Computed values

orthorhombic Hf₂TiGeO₈ (No. 21); GW (G0W0 from PBEsol); theoretical band gap 4.9 eV
monoclinic CrAu₄ (No. 12); LDA; theoretical band gap 0.0 eV